First-principles data

[DFT (r2SCAN)] YCo2AsN [Cmcm]: ħω_p = 2.65 eV, root mean square (RMS) electron velocity on the Fermi surface = 2.65 ×10⁵ m/s, product of resistivity and mean free path = 20.6 ×10⁻¹⁶ Ω m², lowest plasma frequency ωp = 2.36 eV, maximum Drude plasma frequency = 2.94 eV, ρλ product along the best axis = 17.9 ×10⁻¹⁶ Ω m²